According to PBEsol ΔSCF on r2SCAN+rVV10 geometries, an F atom (in F4Mo; bonded to Mo, and to 2 Hf of the surface) of reacted MoF6 (split into F4Mo (on Hf and O) and 2 × F (on Hf)) on bare monoclinic HfO2(001) (coverage 0.95 per nm²) (remark: not checked against measurements; the surface is metastable, as it has a lower form; other products may be lower) has a ΔBE(F 1s) vs. F bonded to Mo in MoF6(g) of -1.62 eV.